Computed values

Task: estimate the r2SCAN result for Mn6CoRu (space group Cmmm).
Answer: theoretical E$_{g}$ 0.00 eV

Task: estimate the DD-r2SCANH with spin-orbit coupling result for tetragonal Hf$_{3}$GeO$_{8}$ (space group I-42m, No. 121).
Answer: theoretical E$_{g}$ 7.23 eV

Task: estimate the an optimally tuned hybrid with spin-orbit coupling result for monoclinic CsSO$_{2}$F (space group P2$_{1}$/m, No. 11).
Answer: theoretical E$_{g}$ 8.61 eV

Task: estimate the an optimally tuned hybrid with spin-orbit coupling result for Rb2LaNb2O7Cl (space group P4/mmm).
Answer: theoretical E$_{g}$ 4.69 eV

Task: estimate the r2SCAN result for Pr2BiO2 (space group I4/mmm) (remark: 4f levels left out).
Answer: theoretical E$_{g}$ 0.00 eV

Task: estimate the r2SCAN result for hexagonal Ni$_{4}$SnAs$_{3}$ (space group P-6m2, No. 187).
Answer: theoretical E$_{g}$ 0.00 eV

Task: estimate the HSE06 result for tetragonal Ba$_{6}$Ga$_{2}$O$_{8}$(O$_{2}$) (space group I4/m, No. 87).
Answer: theoretical E$_{g}$ 4.21 eV

Task: estimate the HSE06 result for rhombohedral CaGa$_{2}$Sb$_{2}$O$_{7}$ (space group R32, No. 155).
Answer: theoretical E$_{g}$ 4.26 eV